Formula & Space group & Case & experimental value & Functional & Remark & Result \\
\hline
monoclinic HfO2 & P21/c & (001) surface, 7.9 Å film & bulk HfO2 (monoclinic, P21/c): band gap = 5.8 eV & GGA-PBE & - & calculated E$_{gap}$ 4.35 eV \\
trigonal Mo$_3$CrN$_4$ & P$\bar{3}$m1 & (10$\bar{1}$0)-oriented surface, t$_{film}$ = 7.4 Å & - & r²SCAN & doubtful & mean density of states in a window of roughly ±0.2 eV centred on E$_F$ 0.659 states/eV per atom \\
orthorhombic CoNiSi$_2$ & Pmc2$_1$ & (010)-oriented surface, t$_{film}$ = 23.0 Å & - & GGA-PBEsol & - & mean density of states in a window of roughly ±0.2 eV centred on E$_F$ 0.391 states/eV per atom \\
tetragonal CsPbBr$_3$ & I4/mcm & - & - & PET-OMAD-S (machine-learned potential) & - & formation energy from the elements -1.41 eV per atom \\
trigonal AlWCN & P3m1 & neutral C vacancy (V$_{C}$), supercell of 36 atoms & - & GGA-PBE & - & mean density of states in a window of roughly ±0.4 eV centred on E$_F$ 0.322 states/eV per atom \\
trigonal NiCuAl$_3$ & P$\bar{3}$m1 & (11$\bar{2}$0)-oriented surface, t$_{film}$ = 6.1 Å & - & EAM (force field) & - & specific surface energy 1.10 J m⁻² \\
RuNiSi2 & - & (110) film, about 8 Å thick, with Co for the outermost Ru & - & DFT-LDA & - & mean density of states in a window of roughly ±0.2 eV centred on E$_F$ 0.534 states/eV per atom \\
CrI$_3$ & - & two-dimensional crystal & - & revPBE & - & calculated E$_{gap}$ 1.34 eV \\